First-principles data

rVV10 run on monoclinic MoReS2Te2 (Cm, #8), [001]–[010] shear strain: +2.4% finished: electronic density of states near the Fermi level (within about 0.4 eV) = 0.305 states/eV per atom, total energy per atom referenced to zero strain = 2.251 meV atom⁻¹, τ = 1.337 GPa
MACE-MPA-0 (machine-learned potential) run on U2Co3Si (P63/mmc), +3.6% biaxial strain in the (0001) plane finished: cell volume per atom = 14 Å^3/atom
r2SCAN run on Ca3Ga2O6 (I4/mmm), -2% uniaxial strain along [100] finished: cell volume per atom = 12 Å^3/atom
rVV10 run on hexagonal Co6MnV (P-6m2, #187) finished: electronic density of states near the Fermi level (within about 0.2 eV) = 1.382 states/eV per atom
r2SCAN run on tetragonal Cu4Hg5Mn (P4/mmm, #123), biaxial ε∥ = +2.4%, (001) plane finished: lattice strain perpendicular to the (001) planes = -4.076 %
optB88-vdW run on monoclinic Br3CF3Ge (C2/m, #12), pressure: 4 GPa finished: directionally averaged hole effective mass (harmonic mean) = 1.516 mₑ
PET-OMat-S (machine-learned potential) run on TiNiGe (P-62m) (remark: without LO-TO splitting) finished: maximum zone-center phonon frequency (no LO-TO splitting) = 300 1/cm
HSE06 run on Ti3B2O (C2/c) finished: theoretical bandgap = 0.0 eV